Simulation summary

| formula | space group | method | volume [Å³/atom] |
|---|---|---|---|
| Ba-Mg-In compound Ba2MgIn2 | C2/m | r2SCAN | 36.6 |
| Rb2PdI3Br | Amm2 | r2SCAN+rVV10 | 41.6 |
| lanthanum nickel carbide LaNiC | P-1 | r2SCAN | 17.6 |
| cesium lithium zinc bromide CsLiZn2Br6 | C2/c | r2SCAN+rVV10 | 34.7 |
| Rb2LiEuI6 | Fm-3m | r2SCAN+rVV10 | 42.1 |
| gadolinium phosphide GdP7 | P21/c | r2SCAN | 19.4 |
| NaIn2CrCl6 | P21/c | r2SCAN+U+rVV10 | 24.7 |
| K2SrZn2O4 | C2/m | r2SCAN | 16.9 |
| Zr6CuAg | I4/mmm | r2SCAN | 21.0 |
| Ba-Pt-Zn compound Ba2PtZn2 | C2/m | r2SCAN | 29.9 |
| Cu3Si | Pm-3m | r2SCAN | 11.6 |
| scandium zirconium iron germanide ScZrFeGe2 | C2/m | r2SCAN | 17.3 |
| Ca-Sc-Zn compound Ca4ScZn5 | P4/mmm | r2SCAN | 23.0 |
| Zn-Ga-Sn compound Zn4Ga4Sn | C2/m | r2SCAN | 17.7 |
| silver neptunium chloride Ag3NpCl7 | Cm | r2SCAN+rVV10 | 27.1 |
| strontium silver lead chloride SrAg2PbCl8 | P-1 | r2SCAN+rVV10 | 26.2 |
| Sr-Ni-Cu-Ga compound Sr2NiCuGa2 | Ibam | r2SCAN | 23.3 |
| cesium beryllium manganese sulfide CsBeMnS3 | Cmcm | r2SCAN | 22.7 |
| Ta-W compound Ta6W | C2/m | r2SCAN | 17.7 |
| lanthanum copper rhodium oxide La2CuRhO6 | P-1 | r2SCAN+U | 12.4 |
| calcium iridium germanide CaIrGe3 | I4mm | r2SCAN | 19.5 |
| Cu2YbCa2O4Br2 | I4/mmm | r2SCAN+rVV10 | 15.7 |
| erbium copper silicide Er3Cu4Si4 | Immm | r2SCAN | 16.3 |
| K3GdTe2O9 | P63/mmc | r2SCAN | 15.2 |
| rhodium nickel silicide Rh2NiSi | Fm-3m | r2SCAN | 12.4 |
| cesium gallium bromide Cs4GaBr7 | C2 | r2SCAN+rVV10 | 40.6 |
| Y3MgSc3S8 | R-3m | r2SCAN | 20.4 |
| strontium copper nickel fluoride SrCuNiF6 | C2 | r2SCAN+U | 14.0 |
| manganese tungsten oxide Mn2WO5 | C2/c | r2SCAN+U | 11.9 |
| Tl2PbI4 | C2/m | r2SCAN+rVV10 | 40.9 |
| Cs3MnCl5 | I4/mcm | r2SCAN+U+rVV10 | 33.8 |
| rubidium thallium plutonium selenide Rb3TlPu3Se8 | R-3m | r2SCAN+rVV10 | 32.7 |